DFT results

| Compound | System | Method | Result |
|---|---|---|---|
| yttrium–gallium co-doped tetragonal Hf₀.₅Zr₀.₅O₂ (P42/nmc), on 6.25% and 6.25% of cation sites respectively, with 3.12% of O sites vacant as compensation | stress-free, one quasi-random Hf14Zr14Y2Ga2O62 cell | r2SCAN+rVV10 | ECN of Ga 4.0; mean interatomic distance from Ga to its bonded neighbors 1.890 Å; ECN of O 3.2; mean interatomic distance from O to its bonded neighbors 2.128 Å |
| Mg/Ta co-substituted GaN in the layered hexagonal phase, kept flat, with cation-site fractions of 33.3% and 16.7%, respectively | stress-free, one quasi-random Ga24Mg16Ta8N48 cell | r2SCAN+rVV10 | ECN of Ga 4.3; mean interatomic distance from Ga to its bonded neighbors 2.007 Å; ECN of Ta 4.5; mean interatomic distance from Ta to its bonded neighbors 2.009 Å; ECN of Mg 4.6; mean interatomic distance from Mg to its bonded neighbors 2.108 Å |